Formula & Method & Remark & Result \\
\hline
amorphous Si$_{0.37}$Te$_{0.63}$ & r2SCAN+rVV10 & a learned potential made the glass & ρ 4.31 g/cc \\
amorphous In$_{0.16}$P$_{0.12}$Te$_{0.72}$ & r2SCAN+rVV10 & a learned potential made the glass & ρ 5.475 g/cc; modulus of elasticity 21.561 GPa; average coordination number 2.830; mean nearest-neighbour bond distance 2.778 angstrom; ΔE$_{form}$ -0.043 eV atom⁻¹ \\
amorphous Al$_{0.62}$Si$_{0.28}$Zr$_{0.1}$O$_{1.69}$ & r2SCAN+rVV10 & a learned potential made the glass & ρ 3.16 g/cc \\
amorphous As9Se51Te40 & r2SCAN+rVV10 & a learned potential made the glass & ρ 5.00 g/cc \\